Task: estimate the B2GP-PLYP-D3(BJ)//ωB97X-D3(BJ) result for the gas-phase ion-pair formation e⁻ + MoMeF2 → MoF2⁻ + CH3⁺ + e⁻ (remark: not checked against measurements; a ground state's spin is unsure).
Answer: thermochemical threshold Eth(0 K) 11.02 eV

Task: estimate the r2SCAN+rVV10 result for a Pca2_1 HfO2 (111) slab in vacuum (8 cation layers) (polar axis along c, 4 O per surface replaced by 2 F each, per 45 Å² cell) (remark: not checked against measurements).
Answer: relative change in interlayer spacing from the bulk value for cation layers 1 and 2 (layer 1 at the positive face of the polarisation) 8.3 %, relative change in interlayer spacing from the bulk value for cation layers 2 and 3 (layer 1 at the positive face of the polarisation) 0.1 %, relative change in interlayer spacing from the bulk value for cation layers 3 and 4 (layer 1 at the positive face of the polarisation) 0.5 %, relative change in interlayer spacing from the bulk value for cation layers 4 and 5 (layer 1 at the positive face of the polarisation) 0.6 %, relative change in interlayer spacing from the bulk value for cation layers 5 and 6 (layer 1 at the positive face of the polarisation) 0.5 % and relative change in interlayer spacing from the bulk value for cation layers 6 and 7 (layer 1 at the positive face of the polarisation) -0.2 %

Task: estimate the DFT-r2SCAN result for O-site H (H_O) in an amorphous InGaZnO4 model cooled at 3 K/ps (q = -1, H–Ga = 1.61 Å, H–Zn = 1.88 Å, nearest O at 2.70 Å from H) (remark: a learned potential made the glass; this method's wavenumbers just missed their lab check).
Answer: highest-frequency H vibrational mode (harmonic) 1726 cm⁻¹ and Bader charge on H -0.44 e

Task: estimate the DFT-r2SCAN result for H segregated to the coincidence interface between Ru(0001) and N-terminated wurtzite AlN(000-1) (area per solute 0.76 nm², supercell with 4:3 surface cells, rotation angle 30°, in-plane strains in AlN of 0.5% and 0.5%) (remark: not checked against measurements; an idealized interface, with no sites tried inside the AlN; includes a transfer of charge that parted faces wouldn't have).
Answer: E_seg^FS, interstitial solute from bulk Ru to the AlN fracture surface (negative = bound) -2.75 eV

Task: estimate the ωB97M-V//r2SCAN+rVV10 result for the ligand transfer F* + TiCl4 → Cl* + TiFCl3, which hands Cl to the added Al atom (originally bonded to 5 F) on alpha-AlF3 (01-12) slab with one surplus AlF3 formula unit on the surface (1.92 nm² surface cell) (remark: not checked against measurements).
Answer: binding energy of the reactant on the surface before reaction (negative if bound) -1.60 eV, overall reaction energy, separated reactants to separated products 0.05 eV, ΔE from separated reactants to adsorbed products, prior to desorption -1.67 eV and desorption energy of the product molecule 1.72 eV

Task: estimate the RPBE ΔSCF on r2SCAN+rVV10 geometries result for an F atom (bonded to C; one of 3 alike) of intact adsorbed CF3COOH on clean (0001) surface of ruthenium (coverage = 0.99/nm2) (remark: not checked against measurements).
Answer: F 1s BE shift (after adding the work function of the surface without adsorbates, reference: F attached to C in CF3COOH vapor) -2.47 eV

Q: What does HSE06 (partly with r2SCAN force constants) + T-matrix and Boltzmann transport give for nitrogen at the phosphorus position in zinc blende GaP [#216] (neutral, defect concentration 1 × 10²⁰ cm⁻³) (remark: the same calculation in r2SCAN missed its lab check)?
A: The lattice thermal conductivity at room temperature with defect scattering from the mass difference only is 108 W/(m K) and the LTC at room temperature with the defect modelled solely by changes in interatomic force constants is 85.5 W/(m K).

Q: What does RPBE give for a single adatom of Ru on Ta(110) with one quarter of its top-layer sites taken by Ir (remark: the same calculation in r2SCAN+rVV10 missed its lab check on metal adatoms; the added element's arrangement is assumed)?
A: The atomic adsorption energy with respect to the isolated atom (negative means binding) is -5.788 eV.

Task: estimate the RPBE//rev-vdW-DF2 result for surface decomposition of Al(CH3)* to Al* + CH3* on the mixed Al/Ni termination of NiAl(110).
Answer: Ea from the adsorbed reactant 1.81 eV

Task: estimate the r2SCAN+rVV10 result for the band of the bend of OH bonded to Si (mixed with the Si-O stretch of OH bonded to Si; the 2nd highest in wavenumber of 4 such; one mode per cell) at the reacting site after the step O-H* + O-MoCl4* → (O)2MoCl3* + HCl (earlier: MoCl5 binds at O-H and loses Cl as HCl) on a-SiO2 terminated by OH at an areal density of 4.1 nm⁻² (cell area 1.5 nm²) (remark: not checked against measurements; one small patch, and a learned potential made the glass; the product may have lower forms).
Answer: out-of-plane IR intensity per cell 41 km/mol

Q: What does ωB97X-D3(BJ) give for the gas-phase oxidative addition Rh(MeCp) + HCl → RhH(MeCp)Cl?
A: The entropy of reaction at 298 K and 1 bar is -152.2 J/(mol K) and the ZPE correction to ΔH_rxn is 10.4 kJ/mol.

Q: What does RPBE + a Boltzmann size-effect model give for Heusler LuCu2In (orientation-averaged, single crystal, diffuse surface scattering (p = 0)) (remark: not checked against measurements; its bulk resistivity comes from a calculation that missed its lab check)?
A: The ρ_film (5 nm, 295 K) is 28.8 micro-ohm cm, the ρ_film (10 nm, 295 K) is 21.9 micro-ohm cm, the ρ_film (20 nm, 295 K) is 18.3 micro-ohm cm and the ρ_film (50 nm, 295 K) is 16.2 micro-ohm cm.

Q: What does DFT-r2SCAN give for polar orthorhombic (Pca21) ZrO2 with La on 12.5% of the cation sites and compensating vacancies on 3.12% of the O sites, with the dopants filling adjacent cation planes in turn, normal to the polar phase's a axis (stress-free, Zr28La4O62 cell, uniform polarization reversal with oxygen crossing the cation planes, through Pbcm) (remark: not checked against measurements; a more distorted form of the stress-free polar phase is lower; includes an atom's hop to another site)?
A: The ferroelectric switching barrier is 177.3 meV per formula unit, the total energy change on polarization reversal with the dopant configuration frozen is 35.3 meV per formula unit and the c-axis spontaneous polarization, half the polarization change on switching is 70.1 μC cm⁻².

Q: What does PBE0-D3(BJ) on r2SCAN+rVV10 geometries give for the reaction P-O + H2O → P-OH + H-O of one molecule with one P-O bond in borophosphosilicate glass (Si28B6P4O75, B:P:Si = 3:2:14) (one bond selected for low product energy, r = 1.58 Å, CN(attacked P) = 4 O, CN(leaving O) = 1 P + 1 Si, angle at the leaving atom 122°) (remark: the same calculation in r2SCAN+rVV10 missed its lab check on reaction energies; the glass is a bond-switching model; other bonds change too)?
A: The energy change on reaction, starting from the free gas and the gas-free glass (negative when favoured) is -0.71 eV.

Q: What does PBE0-D3(BJ)/SMD//B3LYP-D4 give for the aqueous cleavage of the Si-O bond of Si(CH3)2(CH2OC(O)(C(CH3)(=CH2)))-OCH2CH3 by OH⁻ (3 extra explicit H2O, [etchant] = 1 M, associative pathway) (remark: this method missed its lab check)?
A: The reactant-complex free energy at 25 °C, referenced to the free reactants is 32.4 kJ/mol, the Gibbs free energy of the first transition state (Si-O bond formation and H transfer) relative to the separated reactants at 25 °C is 64.5 kJ/mol, the G_rel of the intermediate (adduct, 25 °C, separated reactants as reference) is 56.4 kJ/mol, the free energy of the second transition state (Si–O bond breaking) relative to the isolated reactants at 25 °C is 65.1 kJ/mol and the relative Gibbs energy of the post-reaction complex (25 °C, separated reactants as zero) is -4.2 kJ/mol.

Task: estimate the ωB97M-V with measured sublimation enthalpies and rev-vdW-DF2's formation energy of the solid result for the reaction 3/2 Al(C2H5)3(g) + 1/2 [RhCl(CO)2]2(g) → RhAl(s) + 1/2 Al(C2H5)Cl2(g) + 2 C2H4(g) + 2 C2H6(g) + 2 CO(g) (remark: this method missed its lab check).
Answer: ΔH(298 K) of reaction -2.35 eV

Task: estimate the transition-state theory on rev-vdW-DF2//r2SCAN+rVV10 result for the reaction HfCl4 → HfCl3* + Cl* at a full inhibitor layer of butylphosphonic acid (bound by BuPO3H2 → PC4H10O3* + ½ H2; 5.9 per nm²) on bare molybdenum(110) (A = 1.54 nm², P = 10 Pa) (remark: not checked against measurements; a higher saddle may lie on the way; a product has no bond to the surface, and might desorb; an inhibitor lifts off the surface, over an unknown barrier; from a constrained structure, not a true saddle; includes a rearrangement of the surface; the inhibitors move aside, over an unknown barrier; the top may be a constrained point on the way into the layer; with estimated vibrations).
Answer: log10 of the rate constant of the reverse reaction in s⁻¹ at 250 °C -0.5

Task: estimate the DFT-HSE06 result for rhenium atom replacing zirconium in a free-standing 1T-ZrSe2 monolayer (remark: a charge is only barely stable; such values missed their lab check).
Answer: E(-1/0) - E_VBM 1.11 eV, E_CBM - E(-1/0) 0.10 eV, ε(0/-1) − E_vac -5.07 eV, E(-2/-1) - E_VBM 1.41 eV, E_CBM - E(-2/-1) -0.20 eV and ε(-1/-2) − E_vac -4.77 eV

Q: What does r2SCAN + Boltzmann transport with a constant relaxation time give for Hf5ZnSb3 [#193] (r2SCAN-relaxed structure) (remark: this method missed its lab check on Hall coefficients for a constant mean free path)?
A: The ordinary Hall effect (OHE) coefficient in a weak a-axis magnetic field at 295 K (negative for electrons) is 5.31 ×10⁻¹⁰ m³/C, the weak-field ordinary Hall constant at 295 K for a c-axis field (positive if hole-like) is -15.7 ×10⁻¹⁰ m³/C and the direction-averaged initial slope dρ_H/dB of the ordinary Hall resistivity at 295 K (negative if electron-like) is -1.69 ×10⁻¹⁰ m³/C.

Task: estimate the DFT-r2SCAN result for an O vacancy near the interface of SiO2 on the polar faces of GaN (1.2 Å into the amorphous SiO2 from interface 1, the Ga face, (0001), of GaN against SiO2, at a site bonded to 1 Ga + 1 Si) (remark: one site in one model; a metastable level in HSE06; the same calculation in HSE06 missed its lab check).
Answer: thermodynamic charge transition level ε(+2/+1) referenced to the GaN valence band maximum 1.93 eV and thermodynamic charge transition level ε(+1/0) referenced to the GaN valence band maximum 1.41 eV

Task: estimate the RPBE//rev-vdW-DF2 result for scission of surface-bound CH2C(O)CHNCHO into surface-bound OCHNCHCO and CH2 on Cu(111).
Answer: Ea from the adsorbed reactant 1.38 eV

Task: estimate the r2SCAN+rVV10//rev-vdW-DF2 result for the reaction CO* → C* + O* on Al-terminated Al3Ti(110) (remark: the same calculation in rev-vdW-DF2 missed its lab check).
Answer: Ea from the adsorbed reactant 0.74 eV and ETS relative to the gas-phase reactant -0.55 eV

Task: estimate the ωB97M-V/SMD//B3LYP-D4 result for the first intermediate in the aqueous cleavage of the Si-Si bond of SiH-Si across the dimer of a nine-atom cage cut from Si(100) and capped with H (a cluster model of silicon) by OH⁻ (3 further explicit waters, etchant at 1 mol/L, associative path; at this point: adduct).
Answer: Si–Si(leaving group) Wiberg bond index 0.93, IAO net charge q(Si) of the central atom 0.44 e, IAO-derived partial atomic charge on the Si being displaced 0.00 e and Si–O Wiberg index for the newly created bond 0.40

Task: estimate the DFT-r2SCAN result for polar orthorhombic HfO2 (space group 29) with cation-site La at 12.5% and compensating O vacancies on 3.12% of the O sublattice (cell and ions relaxed to zero stress, single Hf28La4O62 SQS cell, single-domain state, 1 along the long axis, 3 along P measured from the fluorite phase) (remark: not checked against measurements).
Answer: piezoelectric constant e33 -0.30 C/m², piezoelectric constant e31 -1.28 C/m², piezoelectric constant e32 -1.15 C/m², piezoelectric constant e15 -0.20 C/m² and piezoelectric constant e24 0.58 C/m²

Task: estimate the binary-encounter-Bethe (BEB) theory on Hartree-Fock orbitals with an ωB97M-V threshold result for gaseous Zn(GeH3)Cl (name: chloro(germyl)zinc) (remark: not checked against measurements).
Answer: peak electron-impact total ionization cross section (TICS) 10.4 Å² and electron kinetic energy at the ionisation cross-section peak (E_peak) 66 eV

Task: estimate the rev-vdW-DF2//r2SCAN+rVV10 result for adsorbed WCl6 on a bare monoclinic ZrO2 (-111) surface (adsorbed without dissociation, 0.75/nm²) (remark: not checked against measurements; at best metastable, as a reacted form is lower in r2SCAN+rVV10; a bond of the surface opens).
Answer: binding energy to the surface (negative if bound) -1.36 eV

Task: estimate the r2SCAN+rVV10 result for Si in place of Zr at the 180° domain wall on (010) in polar orthorhombic (Pca21) ZrO2 (with the tetragonal pattern reversed and the polar layers in register, which is locally Pbca, charge 0, defect at (0, 0, 0) of the non-polar parent's cell, one defect per 54 Å² of wall).
Answer: smallest Si bond length, most stable domain-wall configuration 1.68 angstrom, Bader partial charge of the silicon atom at its most favorable site at the domain wall 3.27 e, distance from Si to its nearest bonded neighbour in the preferred domain 1.68 angstrom and Bader partial charge of the silicon atom in its preferred domain 3.27 e

Task: estimate the optB88-vdW//rev-vdW-DF2 result for CH3C(CH)OH* → CH3C(CH)O* + H* on the Si-terminated CoSi2(111) surface (remark: not checked against measurements).
Answer: ΔrE for separately adsorbed species -0.80 eV

Task: estimate the DFT-r2SCAN result for an extra Na atom in organosilicate glass (SiCOH) with one methyl group to each Si (charge +1, mean over cells' lowest sites) (remark: this method missed its lab check; the glass is a bond-switching model).
Answer: nearest-neighbor distance of Na 2.30 angstrom

Q: What does HSE06 on r2SCAN geometries give for an O atom (bonded to 2 In and 1 Ga at 1.83 to 2.14 Å) in amorphous phase of In-Ga-Zn-O with 4:2:3 cation stoichiometry (non-defective cell, melt-quench realization 2) (remark: such values missed their lab check; a learned potential made the glass)?
A: The ¹⁷O quadrupole coupling C_Q (eQV_zz/h) is 6.52 MHz.

Q: What does DFT-r2SCAN give for antimony at the aluminum position in α-Al2O3 [#167] (charge 0, atom: O with 3 Al at 1.86 to 1.98 Å and 1 Sb at 2.25 Å, 2.2 Å from the defect)?
A: The ground-state q_Bader(O) is -1.60 e and the O Bader charge variation ΔQ with respect to the perfect lattice is 0.07 e.

Q: What does rev-vdW-DF2//r2SCAN+rVV10 give for the reaction HfCl4 → HfCl3* + Cl* at a full inhibitor layer of aniline (bound by aniline + OH* → C6H6N* + H2O; 4.2 per nm²), less one molecule per cell, on Cu2O(100) surface bearing 5.6 bridging OH groups per nm², representing the native oxide of copper (1.43 nm² supercell) (remark: not checked against measurements; a lower path may exist; the top may be a constrained point on the way into the layer)?
A: The transition-state energy relative to the separated reactants is -0.37 eV and the change in transition-state energy due to the inhibitor (inhibited − uninhibited, most favorable site on each) is 0.44 eV.